DFT results

Crystal, Case, Functional, Remark, Result
α-cristobalite SiO₂(101) with single silanols (one OH per surface Si) at 4.9 per nm², "reaction O-VOCl2* + H2O + H2O → O-VOCl(OH)* + HCl + H2O (co-reactant's ligand exchange; following O-H* + VOCl3 → O-VOCl2* + HCl; the grafted V is bonded to one O of the surface), 1.63 nm² surface cell", RPBE//r2SCAN+rVV10, not checked against measurements, "co-adsorption energy of both molecules before reaction, negative if bound -0.26 eV; E(separated products) − E(separated reactants) 0.20 eV; E(adsorbed products) − E(separated reactants), before desorption 0.03 eV; energy change on desorption of both gaseous reaction products 0.17 eV"
H-terminated Ge(111) (one H per surface Ge atom), "etch step (*Ge)GeF3 + HF(g) + H2O(g) → *GeH + GeF4(g) + H2O(g) (HF breaking the last Ge-Ge back bond, with H2O as the proton's relay; once the site has reacted with 2 HF), 1.25 nm² surface cell", HSE06-D3(BJ)//r2SCAN+rVV10, not checked against measurements, co-adsorption energy of the two reactant molecules (negative if bound) -0.86 eV; E(separated products) − E(separated reactants) at the best site found 0.24 eV